DFT results

formula; case; method; remark; energy of the heaped or upright form less the flat-lying form [eV]
a 4-atom Ni cluster on bare TiN(111), ending in Ti; unreacted with the surface; r²SCAN+rVV10; "this method missed its lab check; the slab's magnetism may be an artefact"; 1.82
Cu(111)-supported Ag4 cluster; before reaction with the surface; GGA-PBEsol; the same calculation in r2SCAN+rVV10 missed its lab check; 0.66
cluster of 6 Ag atoms on Ag(111); before reaction with the surface; RPBE; the same calculation in r2SCAN+rVV10 missed its lab check; 0.14
a 4-atom Sn cluster on hydroxylated α-Al2O3(0001), with 15.3 bridging OH per nm²; unreacted with the surface; HSE06+D3(BJ)//r²SCAN+rVV10; "the same calculation in r2SCAN+rVV10 missed its lab check; may include a change of the surface itself; the flat form isn't level"; -0.11
6-atom platinum nucleus on the graphene surface; before reaction with the surface; rev-vdW-DF2; "the same calculation in r2SCAN+rVV10 missed its lab check; the flat form isn't level"; -1.81
2-atom Mo cluster on bare Si0.5Ge0.5(100), with buckled dimers (p(2×2)); before reaction with the surface; GGA-PBEsol; "the same calculation in r2SCAN+rVV10 missed its lab check; an atom lies within the surface; may include a change of the surface itself; rests on an intact structure that is metastable against reacting with the surface"; 1.22
monolayer WSe2 with an adsorbed Re_6 cluster; before reaction with the surface; rev-vdW-DF2; the same calculation in r2SCAN+rVV10 missed its lab check; -2.92
2-atom molybdenum cluster supported on α-cristobalite SiO2(101) with Si-H groups at a coverage of 4.9 nm⁻²; before reaction with the surface; rev-vdW-DF2; "the same calculation in r2SCAN+rVV10 missed its lab check; rests on an intact structure that is metastable against reacting with the surface"; 0.08